Compound; Symmetry; System; Theory; Remark; Result
triclinic H3F2; P1; external pressure of 3 GPa; DD-r2SCANH; -; calculated smallest direct gap 14.95 eV
monoclinic barium strontium copper oxide (Ba2SrCu3O6); C2/m; +2.4% (100) biaxial strain; rev-vdW-DF2; doubtful: the average over energy may be far from the value at the Fermi level itself, and can even change the other way; density of states within about 0.4 eV of the Fermi level 0.338 states/eV per atom
hexagonal WC; P-6m2; +3% biaxial strain in the (11-20) plane; hybrid DFT (HSE06); -; lowest optical phonon at the zone centre (negative if imaginary) 492.2 cm⁻¹
In3GaAl3Sb7; R3m; -; DFT (r2SCAN); without LO-TO splitting; top optical phonon 323 cm⁻¹